Simulation summary

## H_i defect in amorphous In-Ga-Zn oxide, cation ratio In:Ga:Zn = 2:1:1, in charge state +1, bonded as H–O(In)3 with O–In distances 2.17, 2.29, 2.37 Å, next O 1.89 Å from H
r2SCAN results
remark: a learned potential made the glass; this method's wavenumbers just missed their lab check
harmonic O–H stretch wavenumber: 3342 1/cm
R_O-H: 0.986 Å
Bader charge of the hydrogen atom: 0.60 e